Computed values

| compound | space group | case | functional | electron work function [eV] |
|---|---|---|---|---|
| Sn₂In₃Ag₂ | C2/m | (100) surface, 8.3-Å-thick slab | r2SCAN+SOC | 4.1 |